Formula  Theory  Isotropic shear modulus [GPa]  Isotropic Young's modulus [GPa]  Isotropic Poisson's ratio  Elastic constant C11 [GPa]  Elastic constant C12 [GPa]  Elastic constant C13 [GPa]  experiment
C15 MgCu₂  revPBE+D3  50.7  132  0.306  165  88.2  88.2  shear modulus = 36 GPa (Voigt average from measured stiffnesses), C11 = 125 GPa, C12 = 71.7 GPa